| Crystal | Space group | Theory | Elastic constant (C46) [GPa] |
|---|---|---|---|
| LaY₃N₄ | P2/c | DFT-r2SCAN | -1.0 |